DFT results

## T-phase (P42/nmc) HfO$_{2}$ (110) film with 6 layers of metal ions and vacuum on both sides, orientation given for a 3.6 × 3.6 × 5.2 Å bulk cell, each surface with 2 NH in place of 2 O per 26 Å²
LDA on r2SCAN+rVV10 geometries results
remark: not checked against measurements; it may have no barrier to the lower form; only metastable
surface energy (mean of both faces, relative to the crystal and free NH3 and H2O at 0 K): 3.4 J/m²
energy relative to the bulk monoclinic (P21/c) phase and free NH3 and H2O at 0 K: 1023.4 meV per cation

## isolated slab with 3 metal-atom layers built from bulk P21/c ZrO$_{2}$ in the (111) orientation, in-plane lattice: relaxed, reference area: as cut, surfaces: bare
one-shot HSE06 on r2SCAN+rVV10 orbitals and geometries results
remark: not checked against measurements
surface energy (mean of both faces): 1.1 J/m²
energy relative to the bulk monoclinic (P21/c) phase: 576.5 meV per cation

## isolated slab with 8 metal-atom layers built from bulk P21/c Hf$_{0.5}$Zr$_{0.5}$O$_{2}$ in the (110) orientation, alternating Hf/Zr planes, under -3% in-plane biaxial strain, no adsorbates
LDA on r2SCAN+rVV10 geometries results
remark: not checked against measurements
surface energy (mean of both faces, relative to the equally strained crystal): 1.8 J/m²
energy relative to the bulk monoclinic (P21/c) phase without strain: 534.5 meV per cation
energy of the equally strained crystal that it was cut from relative to the bulk monoclinic (P21/c) phase without strain: 31.7 meV per cation
magnitude of the difference between its faces' vacuum levels: 0.04 eV